Computed values

Task: estimate the DFT (r2SCAN) result for ZnZr5Sb2 in I4/mcm.
Answer: E_form -0.7 eV/atom

Q: What does DFT (r2SCAN) give for In3Hf5 in P6_3/mcm?
A: The E_form is -0.2 eV/atom.

Task: estimate the r2SCAN+rVV10 result for In8NiSe6 in Pnnm.
Answer: E_form -0.5 eV/atom

Task: estimate the DFT (r2SCAN) result for Hf3CuCa4O12 in P-1.
Answer: E_form -3.1 eV/atom

Task: estimate the DFT (r2SCAN) result for PtNi2Co3 in C2.
Answer: E_form 0.0 eV/atom

Task: estimate the DFT (r2SCAN) result for LiCs3Si4 in Pnma.
Answer: E_form -0.2 eV/atom

Q: What does r2SCAN+rVV10 give for SiB31P32H in R3m (no spin)?
A: The E_form is -0.4 eV/atom.

Task: estimate the r2SCANh result for ErCa3LiO5 in C2.
Answer: E_form -3.2 eV/atom

Q: What does r2SCAN+rVV10 give for Li2KSbTe4 in I-42m?
A: The E_form is -0.7 eV/atom.

Q: What does DFT (r2SCAN) give for AgMoO3 in R-3c?
A: The E_form is -1.5 eV/atom.

Q: What does DFT (r2SCAN) give for CsZr3CoP2Se2 in P3m1?
A: The E_form is -1.4 eV/atom.

Task: estimate the r2SCAN+rVV10 result for VCrO2F6 in Cm.
Answer: E_form -2.6 eV/atom

When Bi2O3 (P21/c) is measured, the formation enthalpy is -138 kcal/mol (298 K).
Q: What does DFT (r2SCAN) give for bismite (Bi2O3)?
A: The E_form is -1.3 eV/atom.

Task: estimate the DFT (r2SCAN) result for Sn2IrSi in P2_1/c.
Answer: E_form -0.2 eV/atom

Task: estimate the DFT (r2SCAN) result for Nb4Ta26CsS4 in I4/mmm.
Answer: E_form -0.3 eV/atom

Q: What does DFT (r2SCAN) give for Ga4GeBiAs2 in Pmm2?
A: The E_form is -0.2 eV/atom.

Task: estimate the DFT (r2SCAN) result for La3Si6N11 in P4bm.
Answer: E_form -1.5 eV/atom

Task: estimate the DFT (r2SCAN) result for Mn15Cs4S21 in C2/m.
Answer: E_form -1.1 eV/atom

Q: What does DFT (r2SCAN) give for TlAg2Zn2As3O12 in I4_1/acd?
A: The E_form is -1.2 eV/atom.

Q: What does DFT (r2SCAN) give for Ru2ErH5 in Cmmm?
A: The E_form is -0.2 eV/atom.

Measurements on NbO2 (α, I41/a) find a formation enthalpy of -796.22 kJ/mol, or -2.7507 eV/atom (298 K).
Task: estimate the DFT (r2SCAN) result for NbO2 in I4_1/a.
Answer: E_form -2.8 eV/atom

Q: What does r2SCAN+rVV10 give for Bi3Pr2Ba2 in R-3m?
A: The E_form is -1.0 eV/atom.

Q: What does r2SCAN+rVV10 give for SbTe2F6 in P-1?
A: The E_form is -2.0 eV/atom.

Task: estimate the rev-vdW-DF2 result for Pt2Te3 in R-3m.
Answer: E_form -0.4 eV/atom